When SiH₂N(CH₃)₂(a) → SiHN(CH₃)₂(a) + H(a) on CoSi₂(110)-Co/Si is calculated with optB88-vdW//rev-vdW-DF2 (remark: not checked against measurements), the reaction energy E_rxn, non-interacting separate adsorbates is 0.09 eV. When a Si atom (bonded to 2 C and 2 N, and to O of the surface) of intact adsorbed SiMe2(NMe2)2 on bare (0001)-oriented slab of hexagonal La₂O₃ (coverage 0.83 per nm²) is calculated with r2SCAN ΔSCF on r2SCAN+rVV10 geometries (remark: not checked against measurements; a little less sure, as it converged slowly), the ΔBE(Si 2p3/2) relative to Si bound to 2 N and 2 C in BDMADMS vapor is -0.92 eV and the final-state (screening) part of the Si 2p3/2 shift (relative to Si bonded to 2 N and 2 C in gaseous SiMe2(NMe2)2) is -1.26 eV. We ran HSE06 on r2SCAN geometries on a single interstitial Co atom in a-LaAlO₃ (charge +1, Fermi level at mid-gap, mean over cells' lowest sites) (remark: not checked against measurements; a learned potential made the glass) and found that its solution energy referenced to the isolated Co atom is -2.65 eV. When originally adsorbate-free amorphous Al₂O₃ following an uptake of 9.9 HBr per nm² (1.11 nm² cell) is calculated with rev-vdW-DF2//r2SCAN+rVV10 (remark: a rebuilt layer, which a real surface needn't reach; one patch of a glass that a learned potential made), the shift of the vacuum level from the unmodified surface, relative to the potential deep in the slab is 1.59 eV. We ran rev-vdW-DF2//r2SCAN+rVV10 on the reaction Zr(OiPr)2* + 2 F* → ZrF2(OiPr)2(g) at the added Zr atom (originally bonded to 6 F) on β-ZrF₄(100) carrying one extra ZrF₄ formula unit (1.54 nm² cell) (remark: not checked against measurements; a state may be metastable) and found that its etch product desorption energy is 2.01 eV. We ran DD-PBE0 on HSE06 geometries on Si on Hf's site next to W on Hf's site in monoclinic HfO2 (P21/c) (charge 0, spin 1, about C1 symmetry, nucleus: W with 7 O at 2.03 to 2.36 Å, part of the defect and with the most spin) (remark: transition-metal guests' couplings missed their lab check; much of the isotropic part may be the PAW potential's error; the PAW potential made test molecules' isotropic parts too large; the orbital term is left out, and may be large; the isotropic part lacks core polarization) and found that its ¹⁸³W Fermi contact coupling a_iso is -166 MHz. We ran DD-PBE0 on HSE06 geometries on Pt on Hf's site in HfZrO4 (Pc) (polar orthorhombic phase, Hf and Zr in alternate (001) planes, charge -1, spin 1/2, about C1 symmetry, nucleus: Zr with 7 O at 2.03 to 2.28 Å, 3.22 Å from the atom with the most spin) (remark: hardly checked against measurements for such a metal; the isotropic part lacks core polarization) and found that its Zr-91 spin-dipolar hyperfine constant A_dip (A∥ = A_iso + 2A_dip) is 0.19 MHz. We ran LC-ωPBE-D3(BJ)/SMD//B3LYP-D4 on the aqueous cleavage of the Si-O bond of Si(NH2)2(OH)-OSiH3 (a cluster model of silicon oxynitride) by H2PO4⁻ (3 further explicit waters, etchant at 1 mol/L, associative path) (remark: this method missed its lab check; the change with temperature is unreliable; probably overstates the barrier, as another protonated group would leave first) and found that its log10 of the per-bond transition state theory rate in s⁻¹ at 80 °C in 1 M etchant is 3.6 and its log10 of the per-bond transition state theory rate in s⁻¹ at 160 °C in 1 M etchant is 5.4. We ran RPBE//rev-vdW-DF2 on decomposition of Ru(C₆H₆)* to Ru* + C₆H₆* on Al-terminated RuAl(100) pre-dosed with 9.3 Al per nm² (1.07 nm² cell) (remark: only an estimate, as no saddle converged; it binds differently on the clean surface; the clean surface's value is doubtful) and found that its transition-state destabilization relative to the clean surface, both energies referenced to the gas (positive = less stable) is -2.00 eV. We ran transition-state theory on RPBE//r2SCAN+rVV10 on the etch step *Zn + *SH + HCl(g) → *Zn-Cl + H2S(g) (HCl turning SH into H2S; once the site has reacted with 1 HCl) on clean ZnS(110) in the B3 (zinc-blende) structure (1.22 nm² cell) (remark: not checked against measurements; a barrierless path may exist) and found that its base-10 logarithm of the forward rate per unoccupied site in s⁻¹, from the gas at 1 Torr, 25 °C is -9.8, its base-10 logarithm of the forward rate per unoccupied site in s⁻¹, from the gas at 1 Torr, 250 °C is -4.7, its base-10 logarithm of the forward rate per unoccupied site in s⁻¹, from the gas at 1 Torr, 600 °C is -2.0 and its log10 of the surface reaction rate constant in s⁻¹ at 25 °C, from the adsorbed state is -2.1. We ran HISS on the H interstitial near the amorphous Al₂O₃/bixbyite In₂O₃(001) interface (2.3 Å into the bixbyite In2O3 from interface 1, bonded to 1 O at charge +1, bonded to 2 In at charge -1) (remark: one site in one model; its depth differs with its charge; the same calculation in HSE06 missed its lab check) and found that its effective correlation energy U for defect charge q = 0 is -4.00 eV. We ran r²SCAN on a nearest-neighbor B_Be–B_Be pair in wurtzite beryllium oxide (charge 0, atom: O with 1 B at 1.40 Å and 2 Be at 1.57 to 1.58 Å, 1.4 Å from the defect) and found that its ground-state partial charge on oxygen from Bader analysis is -1.66 e and its change in O Bader charge relative to the perfect crystal is 0.06 e. We ran HSE06 (partly with r2SCAN force constants) + T-matrix and Boltzmann transport on Pb_C in 3C-silicon carbide (F4̄3m) (charge +3, 3 unpaired electrons, no free-carrier scattering, 1e20 defects/cm³, 300 K, relaxation-time approximation) (remark: the same calculation in r2SCAN missed its lab check on dopants that give free carriers; the defect's scattering is probably a little low; leaves out scattering by the defect's spin or reorientation; from a small supercell, whose images affect the defect strongly) and found that its frequency below which phonons contribute 50% of κL is 5.5 THz and its phonon mean free path ℓ at which the normalised accumulated κ is 50% is 150 nm. We ran r²SCAN on an O atom (neighbours Ga at 1.80 Å (which has 4 O), Ga at 1.89 Å (3 O), Zn at 1.94 Å (4 O); 3.0 Å from the defect) at an O vacancy (charge 0; the missing O was bonded to 1 In, 1 Ga and 1 Zn; nearest metals Zn at 1.5 Å, Ga at 1.7 Å, In at 2.5 Å, In at 3.1 Å and Ga at 3.4 Å) in amorphous In-Ga-Zn oxide (In:Ga:Zn = 3:2:1) (remark: not checked against measurements; a learned potential made the glass; with the core hole its sign may differ) and found that its initial-state ΔBE(O 1s) vs. the O mean in the defect-free film is -0.05 eV and its initial-state ΔBE(O 1s) vs. the same atom without the defect is -0.18 eV. We ran HSE on a nearest-neighbor Ga_Zr–Nb_Zr pair in monoclinic zirconia (charge -1, spin 1/2, about C1 symmetry, nucleus: Ga with 5 O at 1.93 to 2.09 Å, part of the defect, 3.15 Å from the atom with the most spin) (remark: the sign means little, as η is near 1) and found that its ⁶⁹Ga quadrupolar coupling constant CQ is 15.1 MHz and its electric field gradient asymmetry parameter is 0.92. We ran transition-state theory on PBEsol with r2SCAN+rVV10's prefactor on a single Nb adatom on bare AlN(10-10) (remark: the same calculation in r2SCAN+rVV10 missed its lab check on barriers; assumes that the spin changes freely along the path; functionals disagree on its spin) and found that its hop frequency per pathway in the easiest direction at 25 °C is 0.023 s⁻¹, its hop frequency per pathway in the easiest direction at 100 °C is 16 s⁻¹, its hop frequency per pathway in the easiest direction at 250 °C is 28000 s⁻¹ and its hop frequency per pathway in the easiest direction at 400 °C is 1.7e+06 s⁻¹. When the (EtCp)Rh(CO)2 + CH₃OH gas-phase protolysis to Rh(CH₃O)(CO)₂ + EtCpH (EtCpH: 1-ethylcyclopentadiene) is calculated with PW6B95-D3(BJ)//ωB97X-D3(BJ) (remark: the same calculation in ωB97M-V missed its lab check on activation energies; the saddle lies below the separated products), the enthalpy barrier at 298 K with respect to the free reactants on the singlet potential energy surface is 105.9 kJ/mol. We ran LDA on polar Pca2₁ ZrO₂ containing Na on 6.25% of cation sites together with compensating O-site vacancies on 4.69% of O sites (stress-free, one quasi-random Zr30Na2O61 cell, single domain, axis 1 the long one and 3 along the polarization as counted from fluorite) (remark: not checked against measurements) and found that its elastic stiffness coefficient c44 (Voigt notation) is 68 GPa, its elastic stiffness coefficient c55 (Voigt notation) is 69 GPa and its elastic stiffness coefficient c66 (Voigt notation) is 94 GPa. When a Hf atom (bonded to 4 Cl, and to 2 O of the surface) of intact adsorbed HfCl4 on amorphous SiO2 with 2.1 OSiMe3 and 2.1 OH per nm² (coverage 0.69 per nm²) is calculated with r2SCAN+rVV10 (remark: one small patch, and a learned potential made the glass; the surface is metastable, as it has a lower form), the minimum bond distance r_min(Hf–Cl) is 2.33 angstrom, the maximum Hf–Cl bond length is 2.41 angstrom, the shortest Hf(adsorbate)–O(surface) bond length is 2.28 angstrom, the longest adsorbate–surface Hf–O bond is 2.36 angstrom and the z coordinate relative to the highest non-hydrogen atom of the slab without adsorbate is -1.6 angstrom. We ran rev-vdW-DF2 on an ordered monolayer of the thiol C11H25NS (R-SH → RS* + ½ H2, R = 11-aminoundecyl) on pristine (100) facet of Cu (4.51 molecules per nm², 2 per cell) (remark: not checked against measurements) and found that its substrate work function before coating is 4.81 eV. We ran r²SCAN on Cd solute in zirconium nitride (Fm3̄m) (rich limits set by the pure elements or spontaneous vacancies, ignoring other compounds) (remark: not checked against measurements) and found that its activation energy for interstitial diffusion at equilibrium under Zr-rich conditions, referenced to the most stable site is 9.55 eV and its activation energy for interstitial diffusion at equilibrium under N-rich conditions, referenced to the most stable site is 11.77 eV. We ran rev-vdW-DF2 on Al(C₂H₅)₃ on aluminum-terminated γ-TiAl(110) with a pre-existing fluorine coverage of 17.5 atoms per nm² (1.37 nm² cell) (remark: this method missed its lab check on clean surfaces; the surface itself rearranges; the layer has a lower arrangement that the search missed; the search may have missed a lower arrangement of the layer; may include a further rebuilding of the surface) and found that its adsorption energy (negative values indicate binding) is -1.02 eV. We ran optB88-vdW//rev-vdW-DF2 on the reaction Al(N(CH3)2)2(CH3O)* → Al(N(CH3)2)2* + CH3O* on Al-terminated D023-ZrAl3(110) (remark: the same calculation in rev-vdW-DF2 missed its lab check) and found that its activation energy (Ea) relative to the adsorbed reactant state is 0.78 eV and its apparent activation energy relative to the gas-phase reactant is -2.68 eV. When Hf₀.₅Zr₀.₅O₂ in the tetragonal P42/nmc structure with Zn replacing 3.12% of the cations, charge-balanced by vacancies on 1.56% of the O sites (clamped to the polar phase's (111) plane at 0% biaxial strain, in its own lowest orientation, one quasi-random Zr16Hf15ZnO63 cell) is calculated with GGA-PBEsol (remark: the same calculation in r2SCAN+rVV10 missed its lab check), the ΔE relative to the polar Pca2_1 film is 32.0 meV per formula unit. We ran r²SCAN on a Ga atom (bonded to 4 O; 2.71 Å from the defect) at interstitial H (charge -1; as a hydroxyl; nearest metals Ga at 2.4 Å, Zn at 2.7 Å, Ga at 2.7 Å, Ga at 3.0 Å and Zn at 3.1 Å) in amorphous gallium zinc oxide with an atomic Ga:Zn ratio of 2:1 (remark: not checked against measurements; a learned potential made the glass; metals trap two of the electrons; without the cell's charged background, about 0.2 eV higher per unit of positive charge; with the core hole its sign may differ) and found that its initial-state ΔBE(Ga 1s) vs. the Ga mean in the defect-free film is 0.27 eV and its initial-state ΔBE(Ga 1s) vs. the same atom without the defect is 0.20 eV. We ran HSE on nitrogen on the oxygen site near the Al₂O₃/Al₀.₂₅Ga₀.₇₅N(0001) interface (2.9 Å into the amorphous Al2O3 from interface 2, the N face, (000-1), of Al0.25Ga0.75N against Al2O3, at a site bonded to 3 Al) (remark: one site in one model; includes a wider rearrangement of the stack; not converged with the cell's size; its depth differs with its charge; this method missed its lab check; includes rebonding) and found that its vertical charge transition level above the Al₀.₂₅Ga₀.₇₅N VBM (charge +3 → +2) is 2.15 eV, its ionic relaxation energy in charge state +2 after a vertical transition from charge state +3 is 1.67 eV and its 1D configuration coordinate offset ΔQ, charge states +3/+2 is 5.3 amu^½ Å. We ran HSE06 on r2SCAN geometries on a Zn atom (bonded to 4 O; 2.72 Å from the defect) at interstitial H (charge +1; as a hydroxyl; nearest metals Zn at 2.5 Å, In at 2.7 Å, Zn at 2.7 Å, In at 2.8 Å and In at 3.5 Å) in a-In–Ga–Zn–O with cation ratio In:Ga:Zn = 2:1:2 (remark: such values missed their lab check; a learned potential made the glass; includes a lasting rearrangement of the glass) and found that its ⁶⁷Zn quadrupole coupling C_Q (eQV_zz/h) is 19.7 MHz. When F-doped 2H-WS₂ (P63/mmc) with 2.08% of S sites substituted (7.7×10²⁰ cm⁻³) (bulk layered crystal, periodic array of neutral dopants, at the undoped r2SCAN+rVV10 lattice, site symmetry m, no spin-orbit coupling) is calculated with LAK on r2SCAN+rVV10 geometries (remark: not checked against measurements; another form is close in energy, and other methods may prefer it), the doping-induced shift of the lowest majority-spin CBM sublevel is -0.075 eV, the lowest majority-spin CBM sublevel spectral weight is 26 %, the dopant-induced energy shift of the second-lowest level arising from conduction-band-edge splitting in the majority-spin channel is 0.007 eV, the spectral weight of the second-lowest level into which the conduction band edge splits, majority spin is 54 %, the energy shift with doping of the third-lowest level split from the conduction band edge (majority spin) is 0.161 eV and the spectral weight of level 3 (third-lowest in energy) of the split conduction band edge, majority spin is 14 %. When B out-diffusion at the Si-terminated tetragonal WSi₂(112) surface (1.2 B atoms/nm², from its most stable site 2.15 to 4.3 Å deep to that up to 2.15 Å deep) is calculated with RPBE + harmonic transition-state theory on rescaled rev-vdW-DF2 geometries and vibrations (remark: not checked against measurements; a lower route may have been missed; the saddle leads to a state with a displaced host atom), the log10 k (k in s⁻¹) at 200 °C is 3.8, the log10 k (k in s⁻¹) at 300 °C is 5.4 and the log10 k (k in s⁻¹) at 400 °C is 6.5. When a Pt atom (in C8H13Pt; bonded to 7 C) of the adsorbed product of the step Pt(MeCp)Me3 → Pt(MeCp)Me2* + Me* on pristine rhodium (111) substrate (coverage 1.01 per nm²) is calculated with PBEsol ΔSCF on r2SCAN+rVV10 geometries (remark: its lab check passed, but had no case like this; its calibration, in a metal, may not carry over; the product may have lower forms; a charge-transfer final state, so the main line may lie higher; about the mean of a spin-split line; less sure for a transition metal in a compound), the BE(Pt 4f7/2) relative to the Fermi edge with single-line experimental calibration is 71.40 eV. We ran binary-encounter-Bethe (BEB) theory on G0W0 levels//ωB97X-D3(BJ) on gaseous TaHCl3 (name: trichlorohydridotantalum) (remark: not checked against measurements) and found that its total electron-impact ionization cross section Q_ion(8 eV) is 0.0359 Å², its total electron-impact ionization cross section Q_ion(10 eV) is 0.256 Å², its total electron-impact ionization cross section Q_ion(12 eV) is 0.464 Å², its total electron-impact ionization cross section Q_ion(15 eV) is 2.39 Å², its total electron-impact ionization cross section Q_ion(20 eV) is 6.36 Å² and its total electron-impact ionization cross section Q_ion(30 eV) is 11.3 Å². We ran RPBE on r2SCAN geometries on vanadium diffusion via vacancies in nickel monoaluminide (Pm3̄m) (on Al's site, paired with a vacancy of Al, rich limits set by the pure elements or spontaneous vacancies, ignoring other compounds) (remark: the same calculation in r2SCAN missed its lab check; diffusion in real samples may be far faster) and found that its Ni-rich activation energy for diffusion via equilibrium vacancies is 2.72 eV and its Al-rich activation energy for diffusion via equilibrium vacancies is 3.76 eV.